Calculated properties

At the HISS level, an O vacancy near the a-Al2O3/ZnO(11-20) interface (layer: amorphous Al2O3, distance from interface 1: 3.1 Å, bonded atoms: 4 Al) (remark: one site in one model; shallow levels aren't counted; a lower structure may be missing) shows a sole stable charge state within the ZnO band gap of 2 e. According to HSE06 on r²SCAN geometries, a Ga atom (with a share of the trapped electrons; neighbours O at 1.87, 1.88 and 1.91 Å; nearest metal In at 2.58 Å; 2.49 Å from the defect) at interstitial H (charge -1; as a hydroxyl; nearest metals Zn at 2.4 Å, Ga at 2.5 Å, Ga at 2.5 Å, Ga at 2.6 Å and Zn at 3.3 Å) in amorphous indium gallium zinc oxide with an atomic ratio of In:Ga:Zn = 2:1:3 (remark: such values missed their lab check; a learned potential made the glass; metals trap two of the electrons, and in HSE06 such forms are almost never as stable as charge +1; includes a lasting rearrangement of the glass; the sign means little, as η is near 1) has a gallium-71 quadrupolar coupling C_Q of -15.2 MHz and a quadrupolar asymmetry parameter ηQ of 0.96. According to rev-vdW-DF2, the reaction SiH3N(CH3)2* → N(CH3)2* + SiH3* on Si-terminated C54-TiSi2(111) precovered with 3.9 (Cp) per nm² (1.82 nm² cell) (remark: this method missed its lab check on clean surfaces' barriers; it may split as it lands; the layer has a lower arrangement that the search missed; the surface itself rearranges; the layer rearranges into a higher form than its reference, and a lower one may exist; getting through the layer probably has a higher barrier) has a forward barrier Ea,fwd, referenced to the adsorbed reactant of 1.10 eV. At the r²SCAN+rVV10 level, initially clean rutile GeO2(110) with 0.9 adsorbed HF molecules per nm² (simulation cell with a 1.07 nm² cross-section parallel to the surface) (remark: from a provisional projection; sensitive to the slab's thickness) shows an avg. ICOHP (O–Ge back bonds, intact), before modification, surface O binding 1 added H of -7.64 eV and a mean ICOHP of the intact O–Ge back bonds after modification, for surface O bonded to 1 added H of -5.12 eV. According to r²SCAN, the Al-C pair (Al_Zr–C_O) in monoclinic O2Zr (charge +2, at a 3-fold site of O, C1 symmetry, atom: the defect's C, with 2 O, 1 Al and 1 Zr as neighbours) has an on-site force constant along the stiffest axis (all other atoms fixed) of 43.9 eV/Å², an intermediate principal value of the onsite force-constant tensor Φii (all other atoms clamped) of 30.8 eV/Å² and a lowest eigenvalue of the single-atom Hessian (all other atoms frozen) of 10.5 eV/Å². According to HSE06-D3(BJ)//r²SCAN+rVV10, the reaction CH3* + H* → CH4(g) (recombinative desorption) at two neighbouring top atoms (In-CH3 and In-H) on InN(0001) surface with spectator H adatoms away from the reaction site (three-quarters of the surface atoms H-terminated, A = 1.30 nm² per cell) (remark: not checked against measurements) has a reaction energy to the separated products of 0.60 eV. According to PBEsol ΔSCF on r²SCAN+rVV10 geometries, a C atom (bonded to 3 H and C, and to Hf of the surface) of intact adsorbed AlMe2(OiPr) on fluorinated monoclinic HfO2(-111) surface (18.3 F/nm²) (surface coverage 0.76 nm⁻²) (remark: not checked against measurements; the surface is metastable, as it has a lower form; a bond of the surface opens) has a C 1s binding energy shift relative to C bonded to 3 H and C in gas-phase AlMe2(OiPr) of 1.90 eV. According to GGA-PBEsol, the 8-formula-unit perovskite CaTiO3 cell containing 2 Nd in place of Ca and 1 vacant Ca site (minimum-energy configuration among those tried, full stress relaxation, space group 25, pseudocubic axes a ≤ b ≤ c) (remark: not checked against measurements; the perovskite cell's tilts and polarity may come from its cation order; the cell is polar, so this may be a frozen ferroelectric's response; includes local shifts around the defects) has a P_ion (formal charges) of 28.3 μC cm⁻². At the DD-PBE0 on HSE06 geometries level, the Zn-Cr pair (Zn_Si–Cr_i) in Si-I (charge 0, spin 2, about Cs symmetry, nucleus: Si with 4 Si at 2.33 to 2.36 Å, 4.86 Å from the atom with the most spin, mean of 2 alike) (remark: the isotropic part lacks core polarization) shows a Si-29 contact hyperfine constant of -7.26 MHz and an anisotropic ²⁹Si hyperfine constant b (A∥ = a + 2b) of -0.39 MHz. At the LC-ωPBE-D3(BJ)/SMD//B3LYP-D4 level, the aqueous cleavage of the Si-O bond of Si(OSiH3)3-OSiH3 (a cluster model of SiO2) by water (helped by NH3) (3 further explicit waters, etchant at 1 mol/L, associative path) (remark: this method missed its lab check; the change with temperature is unreliable) shows a log₁₀(k_TST/s⁻¹) per bond (80 °C, [etchant] = 1 M) of 1.0. At the r²SCAN level, interstitial Cr in Ti2AlC (P63/mmc) shows a Cr magnetic moment of 3.15 μB, a trace of the relaxation volume tensor of 11.3 Å3, a minimum Cr-Al distance of 2.38 Å and a minimum Cr-Ti distance of 2.61 Å. According to r²SCAN ΔSCF on r²SCAN+rVV10 geometries, a surface O atom (bonded to 2 Si, and to Hf of the adsorbate; 0.5 Å below the adsorbate-free surface's top heavy atom) beside intact adsorbed HfCp2Cl2 on dehydrated amorphous SiO2 with strained, exposed Si sites and 1.4 free OH/nm² (surface coverage 0.69 nm⁻²) (remark: its lab check passed, but had no case like this; one small patch, and a learned potential made the glass; the surface is metastable, as it has a lower form) has an O 1s BE (vs. E_vac of the adsorbate-free surface, one-point calibration to experiment) of 537.40 eV, a XPS chemical shift of O 1s from the substrate component of -0.77 eV, an initial-state component of the O 1s binding energy shift with respect to the substrate line of 0.18 eV and a final-state term of ΔEB(O 1s) relative to the substrate peak of -0.95 eV. At the HSE06 on r²SCAN+rVV10 geometries level, a bilayer of GaSe-type GaInS2 (S-In-Ga-S from the bottom) on PtSe2 in AbC AbbA stacking (stacking sequence read from the bottom up, capital letters denote anions, lattice-matched by strain) (remark: not checked against measurements) shows a valence band edge Ev at the zone centre relative to the vacuum above the top surface of -5.614 eV, a wavefunction weight on layer 1 from the bottom at the valence band edge Ev of 100 %, a wavefunction weight on layer 2 from the bottom at the valence band edge Ev of 0.00 %, a conduction band minimum at Γ relative to the top vacuum level of -3.689 eV, a fraction of the CBM state localized on layer 1 from the bottom of 3 % and a fraction of the CBM state localized on layer 2 from the bottom of 97 %. According to PBEsol ΔSCF on r²SCAN+rVV10 geometries, an O atom (bonded to C and Al, and to Mg of the surface) of intact adsorbed AlMe2(OiPr) on clean (100)-oriented MgO surface (surface coverage 0.71 nm⁻²) (remark: its lab check passed, but had no case like this) has an O 1s BE (vs. E_vac of the adsorbate-free surface, one-point calibration to experiment) of 535.75 eV and a XPS chemical shift of O 1s from the substrate component of 1.71 eV. According to CCSD(T)//ωB97X-D3(BJ), the gas-phase dissociation Y(EtCp) → Y + EtCp (remark: not checked against measurements; a ground state's spin is unsure; an atom's spin-orbit lowering may be too small) has a ΔE_diss(0 K) of 4.24 eV. At the PBEsol + non-self-consistent spin-orbit coupling on rescaled r²SCAN geometries level, a freestanding 1.12-nm-thick (110)-oriented thin film of W (Im-3m) (5 atomic layers thick, top surface covered by an ordered chlorine overlayer at 7 atoms nm⁻², T = 300 K, current ∥ [1-1-1]) (remark: not checked against measurements; the adsorbed atoms are so close that they probably repel and overlap) shows a ballistic conductance per unit width of 11.6 G₀/nm, a conductance per unit cross-section in the ballistic limit of 0.803 ×10¹⁵ S/m², a ballistic conductance per unit area relative to bulk of 0.924, a σ/σ_bulk (same constant τ) of 0.612 and a fraction of the adsorbate-free film's ballistic conductance along the same lattice direction of 0.716. At the HISS level, the S-vacancy pair (S_C–V_C) in diamond (C) (μ_tot(q = -1) = 1 μB, μ_tot(q = -2) = 0 μB) (remark: this method missed its lab check) shows a transition level ε(-/2-) measured from the VBM of 5.15 eV and a transition level ε(-/2-) measured down from the CBM of 0.87 eV. At the PBEsol on HSE06 geometries level, the P-Ti pair (P_Si–Ti_Si) in 4H-CSi (4H polytype, charge 0, spin 1/2, on the quasi-cubic site of Si and the quasi-cubic site of Si, about C1 symmetry, nucleus: Si with 4 C at 1.85 to 1.91 Å, 3.17 Å from the atom with the most spin) shows an atomic spin population (Voronoi partitioning) of 0.018 electrons. According to r²SCAN, Ta substituting for Zn in ordered Mg0.25Zn0.75Se (P-43m) (ordered alloy) (remark: the spin is unsure) has a number of unpaired spins in charge state +3 of 0.0, a number of unpaired spins in charge state +2 of 1, a number of unpaired spins in charge state +1 of 2, a local magnetic moment on the Ta atom in charge state +2, within its PAW sphere of 0.68 μB and a local magnetic moment on the Ta atom in charge state +1, within its PAW sphere of 1.32 μB. At the collision-limit rate theory on CCSD(T)//ωB97X-D3(BJ) level, gas-phase abstraction from SiH(CH3)3 by atomic bromine to form Si(CH3)3 and HBr (remark: this method's rates of abstraction were about tenfold off measurements; no saddle was found, and the real rate may be far lower) shows an upper-bound log₁₀[k∞(100 °C)/(cm³ molec⁻¹ s⁻¹)] of -12.1, an upper-bound log₁₀[k∞(200 °C)/(cm³ molec⁻¹ s⁻¹)] of -11.2, an upper-bound log₁₀[k∞(300 °C)/(cm³ molec⁻¹ s⁻¹)] of -10.6 and an upper-bound log₁₀[k∞(400 °C)/(cm³ molec⁻¹ s⁻¹)] of -10.2. At the PBEsol ΔSCF on r²SCAN+rVV10 geometries level, a Ti atom (in C8H20N2Ti; bonded to 2 N, and to 2 O of the surface) of the adsorbed product of the step O-H* + O-Ti(NEt2)3* → (O)2Ti(NEt2)2* + HNEt2 (earlier: Ti(NEt2)4 binds at O-H and loses NEt2 as HNEt2) on hydroxylated anatase TiO2 (001) facet with 4.7 singly coordinated OH groups per nm² (surface coverage 0.78 nm⁻²) (remark: not checked against measurements; the real surface's full reconstruction is left out; the product may have lower forms; less sure for a transition metal in a compound) shows a core-level Ti 2p3/2 binding-energy shift (relative to Ti bonded to 4 N in gaseous Ti(NEt2)4) of 1.45 eV. At the HSE level, interstitial H near the Si3N4/GaN interfaces on both polar faces (N-face (000-1) GaN against Si3N4, interface 2, 4.9 Å into the GaN, neighbours 1 N (charge +1) or 3 Ga (charge -1)) (remark: one site in one model; a metastable level; this method missed its lab check) shows a 0/-1 trap level above the GaN valence band edge of 2.01 eV, an Ec − E(0/-1), GaN of 1.21 eV, an Et − Ev (0/-1), a-Si3N4 of 1.75 eV and a (0/-1) charge transition level below the CBM of amorphous Si3N4 of 2.69 eV. According to r²SCAN, Ta on Hf's site next to interstitial H in HfZrO4 (Pc) (net spin 0 μB at charge +2 and 1 μB at charge +1) (remark: one charge is never the lowest (negative U); the pair isn't bound at some charges; from an extrapolated curve; such values missed their lab check) has a Franck–Condon relaxation energy in charge state +1 after a vertical transition from charge state +2 of 0.69 eV and a SHR in charge state +1, from the geometry of charge state +2 of 13. At the PBEsol (partly with r²SCAN force constants) + T-matrix and Boltzmann transport level, B on P's site in zinc-blende InP (F-43m) (neutral, 2 unpaired electrons, 1e20 defects/cm³) (remark: the same calculation in r2SCAN missed its lab check; leaves out scattering by the defect's spin or reorientation; rough, as its electronic state depends on the k-points; sensitive to a small gap between the defect's levels) shows a ⟨τph-def⁻¹⟩ at 0.5 THz of 0.14 ns⁻¹, a ⟨τph-def⁻¹⟩ at 1 THz of 6.4 ns⁻¹, a ⟨τph-def⁻¹⟩ at 1.5 THz of 60 ns⁻¹, a ⟨τph-def⁻¹⟩ at 2 THz of 73 ns⁻¹ and a ⟨τph-def⁻¹⟩ at 3 THz of 8.5 ns⁻¹. At the r²SCAN on r²SCAN+rVV10 geometries level, 2H-MoS2 (P63/mmc) substitutionally doped with rhenium to 7.7×10²⁰ cm⁻³ (4.17% of the molybdenum sites) (layered bulk, neutral dopants in a periodic supercell, undoped r2SCAN+rVV10 lattice parameters, without SOC) (remark: the same calculation in HSE06 missed its lab check) shows a calculated change in Eg on adding as many electrons to the undoped host in jellium of -0.004 eV. According to ωB97M-V/SMD//B3LYP-D4, Si–N bond cleavage in water of the SiON model cluster Si(OSiH3)2(NH2)–NHSiH3 by OH⁻ accompanied by N(CH3)4⁺ (reactants plus 3 explicit H2O, preformed etchant complex conc. 1 M, associative mechanism) (remark: this method missed its lab check) has an electronic energy change on forming the reactant complex from the isolated reactants of -44.0 kJ mol⁻¹, a TS1 electronic energy relative to the free reactants (Si-O bond forms) of -33.6 kJ mol⁻¹, an electronic energy change on forming the intermediate adduct from the isolated reactants of -90.8 kJ mol⁻¹, an Eel(TS2, Si–N breaking and 2 H transfers) − Eel(separated reactants) of -45.4 kJ mol⁻¹ and an electronic energy of the post-reaction complex with respect to the separated reactants of -113.1 kJ mol⁻¹. At the HSE06 on r²SCAN geometries level, a Ga atom (bonded to 5 O; to 4 O without the defect; 3.67 Å from the defect) at an O vacancy (charge +2; the missing O was bonded to 2 Ga and 1 Zn; nearest metals Zn at 2.2 Å, Ga at 2.4 Å, Ga at 2.9 Å, Zn at 3.3 Å and Ga at 3.3 Å) in amorphous GaZnO_x (Ga/Zn = 5/1) (remark: such values missed their lab check; a learned potential made the glass; includes a lasting rearrangement of the glass) shows a gallium-71 quadrupolar coupling C_Q of 17.7 MHz. According to r²SCAN, heavily Zn-doped 4H-SiC (P6_3mc) with 6.25% substitution on the Si sublattice (3.0×10²¹ cm⁻³) (periodic neutral dopants, site beside 4 C (hexagonal), r2SCAN lattice of the undoped material, dopant site symmetry 3m) (remark: not checked against measurements; another form is close in energy, and other methods may prefer it) has an average distance from Zn to its nearest neighbors of 2.029 Å, a minimum nearest-neighbour distance of Zn of 1.968 Å, a length of the longest bond between zinc and its nearest neighbours of 2.050 Å, a Zn displacement from the substitutional site of 0.06 Å, a total moment μ_tot per dopant of 0.42 μB and an average nearest-neighbor distance of the replaced atom in the undoped crystal of 1.888 Å. According to r²SCAN, polar o-ZrO2 with 6.25% of the cations replaced by Ca and 3.12% of the O sites left vacant as compensation ((001)-oriented film at +2% biaxial strain, single Zr30Ca2O62 special quasirandom structure) (remark: not checked against measurements; the polar phase is strongly distorted) has an a of 5.344 Å, a lattice parameter b of 5.203 Å and a unit-cell parameter c of 5.089 Å. At the HSE level, an O vacancy near the interface of Al2O3 on Ga-terminated GaAs(001) (5.9 Å into the amorphous Al2O3 from interface 2, the lower cation-terminated (001) face of GaAs against Al2O3, at a site bonded to 3 Al, Fermi level at the VBM of GaAs, against O2 molecules) (remark: one site in one model; includes a wider rearrangement of the stack; a lower structure may be missing; not checked against measurements) shows a ΔEf, charge state +2 of 3.02 eV. At the r²SCAN+rVV10 level, a free-standing wurtzite (P6_3mc) GaN(0001) slab with 6 cation layers (2×2 slab, positive and negative faces covered with NH2⁻ and H⁺, respectively, at 4 per 35 Å² each) (remark: not checked against measurements) shows a mean Bader charge of the cations in cation layer 1 from the face the polarization points toward of 1.64 e, a mean Bader charge of the cations in cation layer 2 from the face the polarization points toward of 1.62 e, a mean Bader charge of the cations in cation layer 3 from the face the polarization points toward of 1.62 e, a mean Bader charge of the cations in cation layer 4 from the face the polarization points toward of 1.62 e, a mean Bader charge of the cations in cation layer 5 from the face the polarization points toward of 1.61 e and a mean Bader charge of the cations in cation layer 6 from the face the polarization points toward of 1.62 e. According to r²SCAN+rVV10, an upper-layer-shifted PtSSe/PtS2 bilayer, 7/12 of the long diagonal from AbC CbA, with PtSSe on top ordered S-Pt-Se from the bottom (heterostructure strained to a common lattice, labels start at the bottom plane, capital letters mark anions, AbC AcB stacking sits at 1/3) (remark: not checked against measurements) has a relative energy ΔE (reference: AbC AcB stacking) of 15.30 meV per unit cell, a vertical distance between the nearest atomic planes of adjacent layers of 2.951 Å and a Δφ (electrostatic potential in vacuum, above minus below) of 646.3 mV.